| Formula | Space group | System | lab value | Functional | Remark | Result |
|---|---|---|---|---|---|---|
| 2H-AlN | - | ε_biax = +1.2% in the (0001) plane | unstrained AlN (P63mc): electronic permittivity 4.6 | PBE+D4 | - | lowest optical phonon at the zone centre (negative if imaginary) 242.6 cm⁻¹; mean electronic relative permittivity 4.527 |
| orthorhombic CsPbI2Br | Pmmm | starting symmetry: Pmmm | - | revPBE+D3(BJ) | - | computed band gap 2.1 eV |
| rhombohedral Zr2CN | R-3m | - | - | MACE-MPA-0 (machine-learned potential) | - | energy relative to the P3m1 order -14.95 meV/atom |
| trigonal InB2N2P | P3m1 | - | - | PET-OMAD-S (machine-learned potential) | - | volume 11 Å³ per atom |
| monoclinic Pt3PdSi4 | Pm | ε_biax = +1.2% in the (100) plane | - | r2SCAN+rVV10 | - | density of states within about 0.2 eV of the Fermi level 0.222 states/eV per atom |
| Ta2WMoS8 | Cm | - | - | optB88-vdW | - | density of states within about 0.4 eV of the Fermi level 0.407 states/eV per atom |
| orthorhombic AuAlSe2 | Pmn21 | uniaxial ε_[100] = +2.4%, ε⊥ = 0 | - | LDA | - | mean electron effective mass 0.28 electron masses |
| CaPb | P4/mmm | - | formation enthalpy -119.7 kJ/mol | RPBE | doubtful: it includes the strain energy of another functional's geometry | formation energy -0.5 eV per atom |
| Si5C4Ge | R3m | - | - | rVV10 | doubtful: the cells may differ in a second way, such as a distortion that only some of them made, so their differences needn't come from the stated change | volume 13 Å³ per atom |
| TiRu3O8 | C2/m | -3% uniaxial strain along [001] | - | r2SCAN+rVV10 | - | density of states within about 0.4 eV of the Fermi level 0.628 states/eV per atom |
| CaMgFeH6 | F-43m | +1.5% biaxial strain in the (110) plane, other dimensions held | - | HSEsol | - | computed smallest direct gap 3.878 eV |
| cubic Ti4Co7Si6 | Im-3m | - | - | MACE-MPA-0 (machine-learned potential) | - | volume 12 Å³ per atom |
| In3GaSe3S | P3m1 | - | - | PBE+D3(BJ) | - | computed smallest direct gap 0.439 eV |
| orthorhombic PbBr2 | Pnma | uniaxial strain ε = +2% along [100] | - | rev-vdW-DF2 | - | volume 37 Å³ per atom |
| zinc-blende HfC | F-43m | - | HfC (cubic, Fm-3m): density 12.76 g/cm³ (theoretical (fully dense)) | GGA-PBEsol | - | density 10.02 g/cm³; mean distance to the nearest neighbour 2.173 Å; lattice constant a 5.017 Å; mean distance from the Hf site to its 4 nearest neighbours 2.173 Å |
| monoclinic PdAg2Cu3Sn2 | Pm | - | - | LDA+SOC | - | density of states within about 0.2 eV of the Fermi level 0.317 states/eV per atom |